Calculated properties

Compound; Space group; Functional; Remark; Result; experiment
orthorhombic Ag₄BrF₃; Cmmm; r2SCAN; -; "L* (CIELAB colour) 50; CIELAB a* (+ red, − green) -3; b* (CIELAB color) -1; chroma (C*_ab) 3"; -
hexagonal NdP₃O₉·3H₂O; P6̄; r2SCAN shifted to the HSE06 gap; 4f levels left out; "photon energy at which the direct absorption coefficient reaches 1 μm⁻¹ 8.01 eV; calculated optical absorption onset relative to E_g 0.65 eV; photon energy at which the direct absorption coefficient reaches 10 μm⁻¹ 8.90 eV; direct absorption coefficient at 589 nm 0.00 per μm; theoretical maximum power conversion efficiency of a 0.5 μm thick solar cell from direct absorption 0.0 %"; -
orthorhombic Sc₂ZrNi₃Al₃; Amm2; r2SCAN; -; "3d orbital population per Sc atom (occupied states) 1.9; Sc 3d-band center vs. E_F (occupied states) -1.92 eV; 4d orbital population per Zr atom (occupied states) 3.2; Zr 4d-band center vs. E_F (occupied states) -2.25 eV; 3d orbital population per Ni atom (occupied states) 8.9; Ni 3d-band center vs. E_F (occupied states) -2.14 eV"; -
monoclinic TlGeF₅; C2/c; r2SCAN; -; "hole effective mass at 2° from the c axis 1.5 m₀; effective mass of holes at 2° to the bc-plane normal 17 m₀; hole effective mass along [010] 30 m₀"; -
monoclinic Ti(TeO₃)₂; P2₁/c; r2SCAN; -; 46 component of the elastic stiffness tensor in Voigt notation 19.0 GPa; -
monoclinic (NH₄)₂HAsO₄; P2₁/c; r2SCAN+rVV10; -; energy separation ΔE to the next valence band 0.00 eV; -
orthorhombic La₂PN₄; Pnma; r2SCAN; -; "2p orbital population per N atom (occupied states) 4.0; N 2p-band center vs. E_F (occupied states) -2.23 eV"; -
monoclinic K₃Sc₂CrSe₆; C2/m; r2SCAN+rVV10; -; Cr local moment 2.97 Bohr magnetons; -
tetragonal Rb₂BiInTe₄; I4̄2m; r2SCAN+rVV10; -; "modulus of the bismuth nuclear quadrupole coupling e²Qq/h 4.73 MHz; highest ν_NQR(Bi) 0.789 MHz; In-site V_zz -2.31 ×10²¹ V/m²; EFG asymmetry (In) 0.00; modulus of the indium nuclear quadrupole coupling e²Qq/h 43.2 MHz; highest ν_NQR(In) 7.20 MHz"; -
hexagonal SrAgAu; P6̄m2; r2SCAN; -; "11 component of the elastic stiffness tensor in Voigt notation 97.9 GPa; 12 component of the elastic stiffness tensor in Voigt notation 68.2 GPa; 13 component of the elastic stiffness tensor in Voigt notation 30.8 GPa; 33 component of the elastic stiffness tensor in Voigt notation 50.2 GPa; 44 component of the elastic stiffness tensor in Voigt notation 20.7 GPa"; -
tetragonal BiAsO₄; I4₁/a; r2SCAN; -; 16 component of the elastic stiffness tensor in Voigt notation -32.5 GPa; -
orthorhombic Pd₈AgSi₂; Immm; r2SCAN; -; E_f -0.4 eV per atom; -
zincblende GaP; F4̄3m; r2SCAN; -; "K/G 1.51; longitudinal wave speed c_L 6.32 km/s; transverse sound velocity 3.75 km/s; average sound velocity 4.15 km/s; θ_D 453 K; minimum lattice thermal conductivity 1.0 W/(m K)"; longitudinal speed of sound 6.3 km/s, transverse speed of sound 3.75 km/s, Debye temperature 446 K (sphalerite)
rhombohedral Sc₄RhPd₂Zn; R3̄m; r2SCAN; -; "11 component of the elastic stiffness tensor in Voigt notation 171 GPa; 12 component of the elastic stiffness tensor in Voigt notation 89.3 GPa; 13 component of the elastic stiffness tensor in Voigt notation 83.5 GPa; 33 component of the elastic stiffness tensor in Voigt notation 176 GPa; 44 component of the elastic stiffness tensor in Voigt notation 45.3 GPa; 14 component of the elastic stiffness tensor in Voigt notation -1.8 GPa"; -
orthorhombic Ce₂NiB₁₀; Pbam; r2SCAN; -; "ε′(633 nm) 2.3; ε″(633 nm) 14"; -
monoclinic CsUCl₄; C2/c; r2SCAN+U; -; "U spin moment magnitude (with SOC) 2.52 Bohr magnetons; net spin moment with SOC 2.91 μB per formula unit"; -